Calculated properties

## LiZn2GaCl6 in C2/c, no. 15
r²SCAN+rVV10 results
dNN(Zn–Cl): 2.24 Å
dNN(Li–Cl): 2.32 Å
dNN(Ga–Cl): 2.91 Å

## La2RhIrIn4 in Amm2, no. 38
r²SCAN results
dNN(La–Rh): 2.71 Å
dNN(La–Ir): 2.81 Å
dNN(Ir–In): 2.82 Å
dNN(Rh–In): 2.83 Å

## Ca2Ni7ZnAs3 in I-4m2
r²SCAN results
dNN(Ni–As): 2.26 Å
minimum Ni–Ni interatomic distance: 2.45 Å
dNN(Ni–Zn): 2.45 Å
dNN(Ca–As): 3.00 Å

## Pt3Sn4 in R-3m, no. 166
r²SCAN results
dNN(Pt–Sn): 2.66 Å
minimum Pt–Pt interatomic distance: 2.75 Å

## ScZr2Ni2 in P4/mbm, no. 127
r²SCAN results
minimum Ni–Ni interatomic distance: 2.57 Å
dNN(Zr–Ni): 2.71 Å
dNN(Sc–Ni): 2.90 Å

## NH4(HBr)Br in Imm2, no. 44
r²SCAN+rVV10 results
dNN(N–H): 1.03 Å
dNN(H–Br): 1.51 Å

## Ce4Mg5Ge6 in Cmc21
r²SCAN results
minimum Ge–Ge interatomic distance: 2.55 Å
dNN(Mg–Ge): 2.62 Å
dNN(Ce–Ge): 3.06 Å

## La2GaSi2 in C2/m, no. 12
r²SCAN results
minimum Si–Si interatomic distance: 2.34 Å
dNN(Ga–Si): 2.42 Å
dNN(La–Si): 3.13 Å

## Zr3Ni8Pt in R3m, no. 160
r²SCAN results
minimum Ni–Ni interatomic distance: 2.37 Å
dNN(Zr–Ni): 2.69 Å
dNN(Ni–Pt): 2.77 Å

## Mn2GaC in R3m
r²SCAN results
dNN(Mn–C): 1.97 Å
dNN(Mn–Ga): 2.66 Å

## TiV2Co in Immm
r²SCAN results
dNN(Ti–Co): 2.51 Å
minimum V–V interatomic distance: 2.52 Å

## C8H11ClCuN2O3S in P-1
r²SCAN+rVV10 results
dNN(N–H): 1.02 Å
dNN(H–C): 1.08 Å
dNN(N–C): 1.34 Å
dNN(O–S): 1.45 Å
dNN(Cu–O): 1.98 Å
dNN(Cu–Cl): 2.29 Å

## CaScRh2 in P4/mmm, no. 123
r²SCAN results
dNN(Sc–Rh): 2.75 Å
dNN(Ca–Rh): 2.99 Å

## Bi2MgHfO6 in P21/c
r²SCAN results
dNN(Hf–O): 2.09 Å
dNN(Mg–O): 2.11 Å
dNN(Bi–O): 2.24 Å

## MnCo3P4 in Pm, no. 6
r²SCAN results
dNN(Mn–P): 2.18 Å
dNN(Co–P): 2.20 Å

## ordered NaLiPS3 in C2/m, no. 12
r²SCAN results
dNN(P–S): 2.02 Å
dNN(Li–S): 2.57 Å
dNN(Na–S): 2.85 Å

## LiMnInCl4 in P21/m, no. 11
r²SCAN+U+rVV10 results
dNN(Li–Cl): 2.27 Å
dNN(Mn–Cl): 2.49 Å
dNN(In–Cl): 2.88 Å

## Yb2Cd(BO3)2 in C2/m, no. 12
r²SCAN results
dNN(B–O): 1.36 Å
dNN(Cd–O): 2.27 Å
dNN(Yb–O): 2.45 Å

## CuMnTe2 in P-4m2, no. 115
r²SCAN+rVV10 results
dNN(Cu–Te): 2.55 Å
dNN(Mn–Te): 2.67 Å

## SrZn5 in Cmcm
r²SCAN results
minimum Zn–Zn interatomic distance: 2.53 Å
dNN(Sr–Zn): 3.28 Å

## hexagonal CsMnF3 in P63/mmc, no. 194
r²SCAN+U results
dNN(Mn–F): 2.12 Å
dNN(Cs–F): 3.08 Å

## TlYGeCl6 in P312, no. 149
r²SCAN+rVV10 results
dNN(Y–Cl): 2.64 Å
dNN(Ge–Cl): 2.66 Å
dNN(Tl–Cl): 3.15 Å

## Li4PdHgSn2 in P-4m2
r²SCAN results
dNN(Li–Sn): 2.74 Å
dNN(Pd–Sn): 2.74 Å
minimum Li–Li interatomic distance: 2.77 Å
dNN(Li–Hg): 2.89 Å

## Ti2CoPt2CuZn2 in P-4m2, no. 115
r²SCAN results
dNN(Ti–Co): 2.61 Å
dNN(Ti–Pt): 2.61 Å
dNN(Cu–Zn): 2.63 Å
dNN(Pt–Zn): 2.63 Å

## Sr3Mg7Au4 in C2/m, no. 12
r²SCAN results
dNN(Mg–Au): 2.76 Å
dNN(Sr–Au): 3.26 Å

## Ba6In5 in Immm, no. 71
r²SCAN results
dNN(Ba–In): 3.64 Å

## Cu2Au8In in C2/m
r²SCAN results
dNN(Cu–Au): 2.68 Å
dNN(Au–In): 2.81 Å

## Rb2K3S3 in I4/m
r²SCAN+rVV10 results
minimum S–S interatomic distance: 2.13 Å
minimum K–K interatomic distance: 2.98 Å
dNN(K–S): 3.09 Å
dNN(Rb–K): 3.37 Å

## Ca3PdAl3Si2 in P-62m
r²SCAN results
dNN(Al–Si): 2.69 Å
dNN(Pd–Al): 2.73 Å
dNN(Ca–Pd): 2.92 Å

## Rb4Mg3SnCl12 in Im-3m
r²SCAN+rVV10 results
dNN(Mg–Cl): 2.40 Å
dNN(Sn–Cl): 2.71 Å
dNN(Rb–Cl): 3.62 Å

## ScZrPtGa in Amm2, no. 38
r²SCAN results
dNN(Pt–Ga): 2.71 Å
dNN(Zr–Pt): 2.77 Å
dNN(Sc–Pt): 2.80 Å

## La2PtZn7 in P-4m2, no. 115
r²SCAN results
minimum Zn–Zn interatomic distance: 2.47 Å
dNN(Pt–Zn): 2.54 Å
dNN(La–Pt): 3.28 Å